DFT results

protolytic elimination of HF from TaF5 + HBr to form TaBrF4 in the gas phase
functional: ωB97X-D3(BJ)
Ta-F distance (reacting bond in the first reactant): 1.85 Å
Ta-F Mayer bond order (reacting bond in the first reactant): 1.07
Hirshfeld charge on the Ta in the first reactant: 1.04 e
H-Br distance (reacting bond in the second reactant): 1.42 Å
H-Br Mayer bond order (reacting bond in the second reactant): 0.99